{"formula": "SeTe3Zn4", "sg": "Cm, monoclinic", "xc": "PBE", "calculated band gap [eV]": 0.64}
{"formula": "GePd4Si", "sg": "P-6, hexagonal", "case": "zinc substitutional on germanium (site 3 of 3), 1 out of 6", "xc": "PBE", "lattice constant a [Å]": 6.656, "lattice constant c [Å]": 6.990, "mean distance from the doped site to its 9 nearest neighbours [Å]": 2.645, "change in volume per atom [%]": -0.034}
{"formula": "aluminum antimonide", "xc": "PBE+D3(BJ)", "electron effective mass [m_e]": 0.32, "experiment": "electron mass 0.39 m_e (zincblende)"}
{"formula": "GaInSe2", "sg": "R3m, rhombohedral", "case": "free-standing 2D crystal, thickness 1 layer", "xc": "HSE06@PBE", "calculated band gap [eV]": 2.35}
{"formula": "C2NbTa", "sg": "P-6m2, hexagonal", "case": "(11-20)-oriented surface, t_film = 9.1 Å", "xc": "PBE", "remark": "doubtful: it includes the strain energy of another functional's geometry", "surface energy [J/m2]": 2.49}
{"formula": "2H-LiNbS2", "case": "(11-20)-oriented surface, t_film = 8.3 Å", "xc": "PBE", "electron affinity [eV]": 3.98}
{"formula": "β-nickel diarsenide", "case": "copper substitutional on nickel, 1 out of 8", "xc": "PET-OMat-S (machine-learned potential)", "substitution energy [eV]": 1.13}
{"formula": "AlF6Ga", "sg": "R-3, rhombohedral", "case": "neutral gallium interstitial, calculated in a cell of 32 atoms", "xc": "PBE", "remark": "doubtful", "net spin moment of the cell [μB]": 0.393, "largest spin moment on one atom [μB]": 0.045}
{"formula": "Bi2SSeTe", "sg": "R3m, rhombohedral", "xc": "PET-OMat-S+D3(BJ) (machine-learned potential)", "bulk modulus [GPa]": 35}
{"formula": "HfZr7N8", "sg": "C2/m", "case": "neutral H interstitial, 32-atom cell, from the pure elements", "xc": "r2SCAN+D3(BJ)-ATM", "remark": "doubtful: it includes the strain energy of another functional's geometry", "formation energy [eV]": 1.26}
{"formula": "3R-WS2", "sg": "R3m", "case": "sheet, 3 layers", "xc": "HSE06@PBE", "remark": "doubtful", "electron affinity [eV]": 3.53}
{"formula": "CuZnAsBr", "sg": "R3m", "case": "sheet, 2 layers", "xc": "r2SCAN", "remark": "doubtful", "work function [eV]": 5.21}
{"formula": "body-centered cubic gold", "case": "(110)-oriented surface, t_film = 11.5 Å", "xc": "PBEsol", "mean distance to the nearest neighbour [Å]": 2.805, "distance between the film's outermost nuclei [Å]": 9.163, "shortest distance between two atoms [Å]": 2.804}
{"formula": "InGa2N3", "sg": "Cmc21", "xc": "PBE", "calculated band gap [eV]": 1.05}
{"formula": "indium monotelluride", "sg": "Fm-3m, cubic", "xc": "r2SCAN", "density of states within about 0.4 eV of the Fermi level [states/eV per atom]": 0.398}
{"formula": "Mg5S4Se", "sg": "I-4m2, tetragonal", "case": "phosphorus substitutional on sulfur (site 2 of 2), x_P = 12.5%", "xc": "PBE0", "calculated widest gap near the Fermi level [eV]": 2.899, "calculated gap between filled and empty levels [eV]": 0.000, "largest spin moment on one atom [μB]": 0.336}
{"formula": "Al2CoCu", "sg": "P4/mmm, tetragonal", "case": "(110)-oriented surface, t_film = 8.1 Å", "xc": "PBEsol", "mean distance to the nearest neighbour [Å]": 2.440, "distance between the film's outermost nuclei [Å]": 6.252, "shortest distance between two atoms [Å]": 2.357}
{"formula": "CsHgSb", "sg": "P63/mmc", "case": "Sn substituting for Sb, 25% Sn", "xc": "r2SCAN", "lattice constant a [Å]": 4.894, "lattice constant c [Å]": 11.86, "mean distance from the doped site to its 3 nearest neighbours [Å]": 2.826, "change in volume per atom [%]": 0.413}
{"formula": "AsCdCs4P", "sg": "R3m, rhombohedral", "case": "(11-20)-oriented surface, t_film = 12.4 Å", "xc": "r2SCAN", "mean distance to the nearest neighbour [Å]": 3.068, "distance between the film's outermost nuclei [Å]": 9.918, "shortest distance between two atoms [Å]": 2.393}
{"formula": "AgSc", "case": "(110) thin film, roughly 10 Å in thickness, outermost Sc sites occupied by Zn", "xc": "rev-vdW-DF2", "density of states within about 0.2 eV of the Fermi level [states/eV per atom]": 0.545}
{"formula": "TiTaSi2", "sg": "Immm", "case": "(100) surface, 3.6 Å film", "xc": "WC", "remark": "doubtful", "density of states within about 0.2 eV of the Fermi level [states/eV per atom]": 0.976}
{"formula": "CdI2-type cobalt dioxide", "xc": "HSE06", "largest spin moment on one atom [μB]": 1.131}
{"formula": "Br3Cl3Cr2", "sg": "R3, rhombohedral", "xc": "LDA", "hole mass (harmonic mean over directions) [m_e]": 2.603, "largest spin moment on one atom [μB]": 2.999}
{"formula": "InGa3P2As2", "sg": "Cm", "case": "(010) surface, 4.0 Å film", "xc": "SevenNet-l3i5 (machine-learned potential)", "surface energy [J/m2]": 0.49}